DFT results

At the r2SCAN+rVV10 level, TlHgAuTe2 (space group P2/c) shows an absorption of a small sphere in water (400 to 700 nm) of 11 μm²/μm³ and an absorption of a small sphere in water (700 to 1350 nm) of 3.2 μm²/μm³.
At the DFT (r2SCAN) level, Mg₃RuPd₂Sn₃ (space group No. 189) shows an absorption of a small sphere in water (400 to 700 nm) of 16 μm²/μm³ and an absorption of a small sphere in water (700 to 1350 nm) of 5.7 μm²/μm³.
At the DFT (r2SCAN) level, ScMgGe2 (space group P4/mmm) shows an absorption of a small sphere in water (400 to 700 nm) of 16 μm²/μm³ and an absorption of a small sphere in water (700 to 1350 nm) of 3.8 μm²/μm³.
At the DFT (r2SCAN) level, NdZnSn (space group No. 194) shows an absorption of a small sphere in water (400 to 700 nm) of 13 μm²/μm³ and an absorption of a small sphere in water (700 to 1350 nm) of 3.2 μm²/μm³.
According to DFT (r2SCAN), Mn2NiGe (space group F-43m) has an absorption of a small sphere in water (400 to 700 nm) of 11 μm²/μm³ and an absorption of a small sphere in water (700 to 1350 nm) of 5.7 μm²/μm³.
According to DFT (r2SCAN), Zr₅Bi₃S (space group No. 193) has an absorption of a small sphere in water (400 to 700 nm) of 17 μm²/μm³ and an absorption of a small sphere in water (700 to 1350 nm) of 4.1 μm²/μm³.
At the r2SCAN+rVV10 level, Au₃Sn₂Bi₃ (space group No. 63) shows an absorption of a small sphere in water (400 to 700 nm) of 9.5 μm²/μm³ and an absorption of a small sphere in water (700 to 1350 nm) of 2.5 μm²/μm³.
According to DFT (r2SCAN), SrMgAgZn (space group No. 160) has an absorption of a small sphere in water (400 to 700 nm) of 35 μm²/μm³ and an absorption of a small sphere in water (700 to 1350 nm) of 6.9 μm²/μm³.
At the DFT (r2SCAN) level, BaPt₃In₄ (space group No. 123) shows an absorption of a small sphere in water (400 to 700 nm) of 26 μm²/μm³ and an absorption of a small sphere in water (700 to 1350 nm) of 4.9 μm²/μm³.
At the DFT (r2SCAN) level, Ni₃Te₄ (space group No. 12) shows an absorption of a small sphere in water (400 to 700 nm) of 23 μm²/μm³ and an absorption of a small sphere in water (700 to 1350 nm) of 3.7 μm²/μm³.
According to DFT (r2SCAN), RhCu (space group Pmmn) has an absorption of a small sphere in water (400 to 700 nm) of 12 μm²/μm³ and an absorption of a small sphere in water (700 to 1350 nm) of 2.7 μm²/μm³.
At the r2SCAN+rVV10 level, PdZr₂Se₆ (space group No. 12) shows an absorption of a small sphere in water (400 to 700 nm) of 11 μm²/μm³ and an absorption of a small sphere in water (700 to 1350 nm) of 7.4 μm²/μm³.